{"compound": "LaPd8Au4", "space_group": "I4/mmm", "method": "r2SCAN meta-GGA", "mean Bader charge (La) [e]": 1.78, "mean Bader charge (Pd) [e]": -0.10, "mean Bader charge (Au) [e]": -0.25}
{"compound": "La2Cu3Ga2", "space_group": "C2/m", "method": "r2SCAN meta-GGA", "mean Bader charge (La) [e]": 1.44, "mean Bader charge (Cu) [e]": -0.53, "mean Bader charge (Ga) [e]": -0.65}
{"compound": "Sr3Pd3Sb", "space_group": "Cmcm", "method": "r2SCAN meta-GGA", "mean Bader charge (Sr) [e]": 1.33, "mean Bader charge (Pd) [e]": -1.09, "mean Bader charge (Sb) [e]": -0.71}
{"compound": "Cs3Ti2Br9", "space_group": "Cmc21", "method": "r2SCAN+U+rVV10", "mean Bader charge (Cs) [e]": 0.86, "mean Bader charge (Ti) [e]": 1.79, "mean Bader charge (Br) [e]": -0.68}
{"compound": "Sr2Ag", "space_group": "I4/mcm", "method": "r2SCAN meta-GGA", "mean Bader charge (Sr) [e]": 0.93, "mean Bader charge (Ag) [e]": -1.87}
{"compound": "LaCuAlGe2", "space_group": "I-4m2", "method": "r2SCAN meta-GGA", "mean Bader charge (La) [e]": 1.45, "mean Bader charge (Cu) [e]": -0.20, "mean Bader charge (Al) [e]": 1.64, "mean Bader charge (Ge) [e]": -1.44}
{"compound": "YScIn2Te4", "space_group": "P2/m", "method": "r2SCAN+rVV10", "mean Bader charge (Y) [e]": 1.81, "mean Bader charge (Sc) [e]": 1.67, "mean Bader charge (In) [e]": 0.57, "mean Bader charge (Te) [e]": -1.16}
{"compound": "CuSnSbO6", "space_group": "P42nm", "method": "r2SCAN meta-GGA", "mean Bader charge (Cu) [e]": 1.54, "mean Bader charge (Sn) [e]": 2.63, "mean Bader charge (Sb) [e]": 3.09, "mean Bader charge (O) [e]": -1.21}
{"compound": "BaFe2OS2", "space_group": "Pmmn", "method": "r2SCAN meta-GGA", "mean Bader charge (Ba) [e]": 1.52, "mean Bader charge (Fe) [e]": 1.08, "mean Bader charge (O) [e]": -1.29, "mean Bader charge (S) [e]": -1.20}
{"compound": "Ca2Ni2Si", "space_group": "C2/c", "method": "r2SCAN meta-GGA", "mean Bader charge (Ca) [e]": 1.31, "mean Bader charge (Ni) [e]": -1.01, "mean Bader charge (Si) [e]": -0.59}
{"compound": "Hf3Co4Zn", "space_group": "R-3m", "method": "r2SCAN meta-GGA", "mean Bader charge (Hf) [e]": 1.44, "mean Bader charge (Co) [e]": -1.07, "mean Bader charge (Zn) [e]": -0.05}
{"compound": "Ag2Bi2Al2S3Cl8", "space_group": "P-62c", "method": "r2SCAN+rVV10", "mean Bader charge (Ag) [e]": 0.48, "mean Bader charge (Bi) [e]": 1.44, "mean Bader charge (Al) [e]": 2.46, "mean Bader charge (S) [e]": -0.76, "mean Bader charge (Cl) [e]": -0.81}
{"compound": "Mg3Ag2Sn", "space_group": "P4/mmm", "method": "r2SCAN meta-GGA", "mean Bader charge (Mg) [e]": 1.53, "mean Bader charge (Ag) [e]": -1.68, "mean Bader charge (Sn) [e]": -1.23}
{"compound": "La2Pt4AuP3", "space_group": "P-4m2", "method": "r2SCAN meta-GGA", "mean Bader charge (La) [e]": 1.71, "mean Bader charge (Pt) [e]": -0.62, "mean Bader charge (Au) [e]": -0.35, "mean Bader charge (P) [e]": -0.19}
{"compound": "Ca2ZnSn", "space_group": "Amm2", "method": "r2SCAN meta-GGA", "mean Bader charge (Ca) [e]": 1.36, "mean Bader charge (Zn) [e]": -1.07, "mean Bader charge (Sn) [e]": -1.65}
{"compound": "SrCuSn3", "space_group": "I4mm", "method": "r2SCAN meta-GGA", "mean Bader charge (Sr) [e]": 1.42, "mean Bader charge (Cu) [e]": -0.38, "mean Bader charge (Sn) [e]": -0.35}